hcp tantalum metal (space group P6₃/mmc)
functional: DFT-PBEsol
density of states within about 0.2 eV of the Fermi level: 1.259 states/eV per atom
energy relative to the bcc structure: 288.5 meV/atom

K₂ZrWO₆ (space group P4/mmm)
functional: PET-MAD-S 1.6 (machine-learned potential)
volume: 13.3 Å³/atom

Zn₆S₅Se (space group P3m1), biaxially strained by -2% in the (0001) plane
functional: DFT-PBEsol
lattice constant a: 3.738 Å
lattice constant c: 18.99 Å
density: 4.565 g/cm³
mean distance to the nearest neighbour: 2.308 Å
shortest distance from Se to its first shell of neighbours: 2.372 Å
longest distance from Se to its first shell of neighbours: 2.427 Å

ordered GaTe₀.₂₅Se₀.₅S₀.₂₅ (space group Cm)
functional: GW (G₀W₀@PBE)
theoretical band gap: 0.89 eV